Computed values

[LAK on r2SCAN geometries] In-Ga-O in the amorphous phase (In:Ga at. ratio 2:1), In atom (bonded to 6 O; to 5 O without the defect; 2.82 Å from the defect) at an O vacancy (charge 0; the missing O was bonded to 2 In and 2 Ga; nearest metals Ga at 1.6 Å, Ga at 1.7 Å, In at 2.6 Å, In at 2.8 Å and Ga at 3.4 Å) (remark: such values missed their lab check, which had only other elements; a learned potential made the glass; includes a lasting rearrangement of the glass): nuclear quadrupole interaction constant C_Q(¹¹⁵In) = -213 MHz